r2SCAN on r2SCAN+rVV10 geometries gives a slab model of the tetragonal ZrO$_2$ (101) surface (P42/nmc, free-standing, 6 cation layers) (hkl in the 3.6 × 3.6 × 5.2 Å setting, 1×2 supercell, unpassivated, 2 La-substituted Zr sites and 1 O vacancy per 91 Å² cell, dopants in the second cation layer) (remark: not checked against measurements) an energy of solution of lanthanum from hexagonal La$_2$O$_3$, forming monoclinic ZrO$_2$ of -0.395 eV per La and a ΔE$_{vac}$(doped) − ΔE$_{vac}$(undoped) with ΔE$_{vac}$ taken as dopant-side face minus far face of -0.85 eV.